Simulation summary

an O vacancy near the interface of SiO2 on the polar faces of 4H-SiC, 0.4 Å into the amorphous SiO2 from interface 2, the C face, (000-1), of 4H-SiC against SiO2, total charge 0, reaction: Si-C + H2O → Si-OH + H-C / RPBE (remark: one path at one site in one model; not checked against measurements) / forward energy barrier 0.18 eV / energy of the transition state relative to the final state 3.12 eV / total-energy change from initial to final state -2.94 eV